formula	symmetry	system	method	conduction-band effective mass [m₀]
SrO2	Pnma	10 GPa	r2SCAN meta-GGA	1.23